DFT results

cubic In4SCl3 in Pm-3m, cubic was studied in r2SCAN+rVV10, where its density equals 4.38 g/cm3, its cohesive energy equals 2.92 eV per atom and its DOS at the Fermi level equals 0.307 per eV per atom. monoclinic Cs2HgZnP2 in C2/m, monoclinic was studied in HSE06, where its computed bandgap energy equals 1.22 eV.